Compound, Symmetry, Method, Result
α-Li2MnSnS4, -, r²SCAN, net moment 0.00 μB/atom
hexagonal Y-Mg-Ni compound Y10Mg3Ni, P63/mmc, r²SCAN, "electrons per atom (filled shells, Y 4d) 2.1; band centre from the Fermi level (filled shells, Y 4d) -1.04 eV; electrons per atom (filled shells, Ni 3d) 8.8; band centre from the Fermi level (filled shells, Ni 3d) -2.22 eV"
cubic Re-Al compound ReAl12, Im-3, r²SCAN, unscreened plasma energy of free electrons 4.05 eV; lowest plasmon 17.36 eV; plasmonic quality −ε1/ε2 at 633 nm 0.29; sunlight absorbed by an opaque piece 30 %; daylight through a 10 nm film 9 %; mean interband ε2 from 800 to 2500 nm 67
tetragonal Sc2Zr2CBi2, I4/mmm, r²SCAN, mean interband ε2 from 800 to 2500 nm 27